Calculated properties

Formula, Symmetry, Case, Theory, Remark, Result
CoLa, P63/mmc, "neutral Co antisite on the La site, 32-atom supercell", SOGGA, -, density of states within about 0.4 eV of the Fermi level 0.921 states/eV per atom; spin polarisation near the Fermi level -11.84 %; largest spin moment on one atom 1.488 μB
CrRh3, Pm-3m, "Mo substituting for Cr, 1 in 8", r2SCAN+rVV10, -, density of states within about 0.4 eV of the Fermi level 0.965 states/eV per atom; spin polarisation near the Fermi level 27.13 %; net spin moment of the cell 12 μB; largest spin moment on one atom 2.795 μB
NiB (nickel monoboride), Cmcm, "(001) slab, slab thickness = 5.9 Å", PBEsol, -, work function 5.28 eV
C5Ta3TiV, R3m, "neutral vanadium antisite on the Ti site, 40 atoms per supercell, pure elements as reference", HSE06, doubtful: it includes the strain energy of another functional's geometry, formation energy 1.36 eV
hexagonal gadolinium oxide, -, -, HSE06, -, largest spin moment on one atom 6.916 μB
OTi2Zn, P21/m, "neutral native Ti interstitial, 32-atom supercell", HSE06, -, density of states within about 0.4 eV of the Fermi level 0.405 states/eV per atom
GeNbPd, Pnma, -, r²SCAN, -, density 9.488 g/cm³; mean distance to the nearest neighbour 2.544 Å; lattice constant a 6.563 Å; lattice constant b 3.800 Å; lattice constant c 7.635 Å; mean distance from Ge to its 9 nearest neighbours 2.641 Å
AgBiLa2, P4/mmm, "neutral native La interstitial, 32-atom supercell", r²SCAN, -, density of states within about 0.4 eV of the Fermi level 0.864 states/eV per atom
ordered Mg0.5Zn0.5O, P3m1, "In substitutional on Mg (site 2 of 3), 1 out of 9", PET-OMat-S (machine-learned potential), -, substitution energy 3.59 eV
Ge2HfO8Ti, Imm2, -, HSE06, -, lattice constant a 6.382 Å; lattice constant b 6.485 Å; lattice constant c 5.999 Å; density 6.682 g/cm³; mean distance to the nearest neighbour 1.899 Å; mean distance from Ti to its 6 nearest neighbours 1.960 Å
MoS3SeW, -, "Sb substitutional on Se in a sheet, 1 out of 6", LDA, doubtful: it includes the strain energy of another functional's geometry, substitution energy 2.15 eV
BeP2Si, Pmn21, -, SevenNet-0 (machine-learned potential), -, shear modulus (Hill average) 21.41 GPa; Young's modulus (Hill average) 58.88 GPa; Poisson's ratio (Hill average) 0.375; longitudinal speed of sound in a polycrystal 6.591 km/s; transverse speed of sound in a polycrystal 2.949 km/s; elastic Debye temperature 387.5 K
Ir2Rh9Pt, P4/mmm, -, BEEF-vdW, -, density of states within about 0.4 eV of the Fermi level 1.356 states/eV per atom
TaWS3Te, -, sheet, r²SCAN, -, lattice constant a 3.254 Å; lattice constant b 5.837 Å; height between the outermost atoms 3.587 Å
ZrSn3Se8, P-1, "In substituting for Sn (site 1 of 2), 1 in 6", HSE06, -, calculated gap between filled and empty levels 0.000 eV
AuAg5In2, Pbam, "Cu substituting for Ag (site 3 of 3), 1 in 20", r²SCAN, -, lattice constant a 5.923 Å; lattice constant b 11.89 Å; lattice constant c 4.130 Å; mean distance from the doped site to its 12 nearest neighbours 2.906 Å; change in volume per atom -0.986 %
HfPtTe4, P-3m1, "neutral Te vacancy (next to 3 Hf), 24 atoms per supercell, pure elements as reference", HSE06, doubtful: it includes the strain energy of another functional's geometry, formation energy 3.22 eV
Rb2CaMgBi2, P-4m2, "neutral Ca-on-Rb antisite, 24-atom cell, from the pure elements", r²SCAN, -, formation energy 0.89 eV
GaSi3W2, P4mm, "neutral W vacancy (next to 4 Ga and 6 Si), 24-atom supercell", revTPSS, -, density of states within about 0.4 eV of the Fermi level 0.397 states/eV per atom
Cl5Cs2Sc, P4/mmm, -, TM, -, calculated widest gap near the Fermi level 3.662 eV; calculated gap between filled and empty levels 3.662 eV
AuGeTe4, -, "(100) slab, film thickness ~10 Å, plane indexed on the ordered lattice, S replacing the outermost Te atoms", PBEsol, -, work function 5.78 eV
CaCuY2, P4/mmm, "Li substitutional on Cu, 1 out of 8", PET-MAD-S 1.6 (machine-learned potential), -, substitution energy 0.66 eV
NpSi2 (neptunium disilicide), C2/c, "Sc substitutional on Np, 1 out of 8", LDA, -, density of states within about 0.4 eV of the Fermi level 1.726 states/eV per atom; spin polarisation near the Fermi level 9.34 %; net spin moment of the cell 3.644 μB; largest spin moment on one atom 3.252 μB
Br2OY2, C2/m, -, OFR2, doubtful: it includes the strain energy of another functional's geometry, formation energy -2.46 eV per atom